Within LAK with a full core hole on r2SCAN geometries, an O atom (neighbours Ga at 1.87 Å (which has 4 O), Ga at 1.88 Å (4 O), Zn at 1.93 Å (4 O); 2.53 Å from the defect) at an O vacancy (charge 0; the missing O was bonded to 2 Ga and 1 Zn; nearest metals Ga at 1.6 Å, Ga at 1.6 Å, Zn at 2.3 Å, Ga at 2.9 Å and Ga at 3.2 Å) in amorphous GaZnO_x (Ga/Zn = 5/1) (remark: such values missed their lab check; a learned potential made the glass) is found to have an O K-edge XAS onset shift vs. the same atom in the defect-free structure of 0.11 eV and a shift in the center of gravity of the O K-edge absorption relative to the same atom without the defect of -0.09 eV. Within r2SCAN with a full core hole, an O atom (neighbours Ga at 1.84 Å (which has 4 O), Ga at 1.88 Å (3 O), In at 2.17 Å (6 O); 2.49 Å from the defect) at an O vacancy (charge 0; the missing O was bonded to 1 In and 2 Ga; nearest metals Ga at 1.5 Å, In at 1.6 Å, Ga at 2.6 Å, Ga at 3.3 Å and In at 3.4 Å) in amorphous InGaO_x (In/Ga = 1/1) (1 eV broadening, energy scale calibrated to ZnO's measured peak) (remark: such values missed their lab check; a learned potential made the glass) is found to have an O K-edge absorption onset at a cross section of 0.25 Mb of 532.16 eV, an O K-edge XAS intensity-weighted average energy (IWAE, 528–548 eV) of 538.79 eV, a X-ray absorption peak energy Ep (O K edge, 1st of 2 peaks) of 534.2 eV and an O K-edge XAS peak position (peak 2 of 2) of 539.2 eV. Within rev-vdW-DF2, an ordered monolayer of the thiol C10H5F17S (R-SH → RS* + ½ H2, R = 1H,1H,2H,2H-perfluorodecyl) on clean aluminum (111) surface (2.9 molecules per nm², 1 per cell) (remark: not checked against measurements; a thicker slab binds a little more weakly) is found to have a reaction energy per molecule relative to the uncoated surface and gas-phase molecules (negative = favorable) of -1.76 eV and a reaction energy per unit area relative to the uncoated surface and gas-phase molecules (negative = favorable) of -5.1 eV/nm². Within r2SCAN on HSE06 geometries, a substitutional nickel impurity at the silicon site in orthorhombic disilicon dinitride oxide (Cmc21) (charge -2, spin 1, about C1 symmetry, nucleus: Si with 1 O at 1.65 Å and 3 N at 1.65 to 1.75 Å, 3.04 Å from the atom with the most spin) (remark: the isotropic part lacks core polarization) is found to have a Si-29 contact hyperfine constant of 2.18 MHz and an axial spin-dipolar term b of the ²⁹Si A-tensor (A∥ = a_iso + 2b) of 0.46 MHz. Interstitial Mn in 2H-MoSe2 (P63/mmc) was studied in DFT-HSE06 (remark: a lower state may be missing; a less sure level; may be too deep; less sure for a partly filled d or f shell; this method missed its lab check), where its trap level Et − Ev (+1/0) equals 1.19 eV and its trap depth Ec − Et (+1/0) equals 0.22 eV. Within r2SCAN on HSE06 geometries, a substitutional silver impurity at the silicon site in β-trisilicon tetranitride (charge -2, spin 1/2, about Cs symmetry, nucleus: N with 3 Si at 1.72 to 1.75 Å, 4.58 Å from the atom with the most spin) (remark: in a test radical the isotropic part was over 25% off the all-electron value) is found to have an isotropic hyperfine parameter A_iso of ¹⁴N of 6.67 MHz and an axial part b of the ¹⁴N hyperfine interaction (A∥ = a_iso + 2b) of 1.84 MHz. Intact adsorbed Zr(NEtMe)4 on α-cristobalite SiO2(101) with 4.9 Q³ silanols/nm² (coverage 0.61 per nm²) was studied in r2SCAN on r2SCAN+rVV10 geometries (remark: at best metastable, as a reacted form is lower), where its ΔE_vac relative to the adsorbate-free surface equals -0.58 eV. gaseous MoO2(NH2)(iPr-amd)⁺ (doublet, cation of: amido(N,N'-diisopropylacetamidinato)dioxomolybdenum) was studied in ωB97X-D3(BJ), where its zero-point energy equals 7.574 eV. Within HISS + transition-state theory with a kT/h prefactor, an O vacancy near the interface of amorphous Al2O3 on amorphous SiO2 (2.1 Å into the amorphous Al2O3 from interface 1, total charge +2, reaction: H in the O vacancy + H on a nearby anion → the vacancy + H2) (remark: one path at one site in one model; an end point may not be fully relaxed; may include a change elsewhere in the stack; the path dips below its start; the reactants have a lower arrangement; not checked against measurements) is found to have a log₁₀ of the forward reaction rate (s⁻¹) including zero-point energy at 125 °C of 1.8 and a log₁₀ of the forward reaction rate (s⁻¹) including zero-point energy at 400 °C of 6.6. Within DFT-r2SCAN, a pair made of a substitutional carbon impurity at the sulfur site and a substitutional titanium impurity at the molybdenum site in molybdenite (moly disulfide) (P63/mmc) (2H polytype, at the measured lattice, charge 0, Cs symmetry, atom: the defect's C, with 2 Mo, 1 S and 1 Ti as neighbours) is found to have a highest single-atom vibrational wavenumber with all other atoms frozen of 634 1/cm, an Einstein-oscillator wavenumber ν̃_E for one atom vibrating along its second-stiffest axis in an otherwise rigid lattice of 550 1/cm and a lowest vibrational wavenumber from the single-atom partial Hessian (all other atoms frozen) of 428 1/cm. Mg_Hf point defect in a-HfO2 sandwiched by Ru(0001) contacts (2.9 Å from the electrode's outer plane at interface 1, at a site bonded to 5 O + 3 Ru, 10.5×10¹³ per cm²) was studied in DFT-r2SCAN (remark: one site in one model; includes a wider rearrangement of the stack; not checked against measurements), where its ΔHf at the metal electrode's Fermi level, hcp Mg and hcp Hf references equals 2.13 eV. A W atom (bonded to 5 Cl, and to N of the surface) of intact adsorbed WCl5 on pristine TiN(100) (coverage 0.86 per nm²) was studied in RPBE ΔSCF on r2SCAN+rVV10 geometries (remark: its lab check passed, but had no case like this; its calibration, in a metal, may not carry over; about the mean of a spin-split line; less sure for a transition metal in a compound), where its W 4f7/2 core-level binding energy relative to EF (calibrated against one experimental peak) equals 32.11 eV. The band of the O-H stretch of weakly hydrogen-bonded OH bonded to two Al (the higher in wavenumber of 2 such; one mode per cell) at the reacting site before the step O-SiMe3* + AlMe3 → O-AlMe2* + SiMe4 (earlier: SiMe3(NMe2) binds at O-H and loses NMe2 as HNMe2) on hydroxylated α-Al2O3(0001) (15.3 bridging OH/nm²) (1.4 nm² cell) was studied in r2SCAN+rVV10 (remark: such values missed their lab check in r2SCAN+rVV10), where its harmonic wavenumber equals 3890 1/cm and its harmonic wavenumber ν̃ of the deuterated analogue (D instead of H) equals 2831 1/cm. Within r2SCAN+rVV10//rev-vdW-DF2, the reaction Al(N(CH3)2)2(Cp)* → Al(N(CH3)2)(Cp)* + N(CH3)2* on Al-terminated D023-ZrAl3(110) (remark: the same calculation in rev-vdW-DF2 missed its lab check) is found to have an Ea from the adsorbed reactant of 0.51 eV and an energy of the activated complex relative to the reactant in the gas phase of -2.69 eV. The reaction Si-CH3 + H2S → Si-SH + CH4 of one molecule with one Si-CH3 bond in methyl-terminated OSG (SiCOH) with Me/Si = 1.0 (Si22C22O33H66 cell) (at one 1.85 Å bond picked for a low transition state, with the attacked Si bonded to 2 O and 2 C, and the leaving C to 3 H and 1 Si at angles of 111°, 111° and 113° to the bond, in the product) was studied in r2SCAN+rVV10 (remark: the glass is a bond-switching model), where its Si···S separation of the attacked centre and the guest molecule's S equals 2.13 Å. Within LAK on r2SCAN geometries, an In atom (bonded to 6 O; 3.02 Å from the defect) at an O vacancy holding two H (charge 0; as two H on metals; the missing O was bonded to 3 In; nearest metals In at 1.8 Å, In at 2.2 Å, In at 2.3 Å, In at 3.1 Å and In at 3.3 Å) in amorphous InZnO_x (In/Zn = 5/1) (remark: such values missed their lab check, which had only other elements; a learned potential made the glass; includes a lasting rearrangement of the glass) is found to have an indium-115 quadrupolar coupling C_Q of -222 MHz.